Calculated properties

formula & space group & method & density of states within about 0.4 eV of the Fermi level [states/eV per atom] \\
\hline
Cd1 Hg2 La3 & P-3m1 & DFT (LDA) & 1.070 \\
B2 ScRu & Pm-3m & DFT (LDA) & 0.876 \\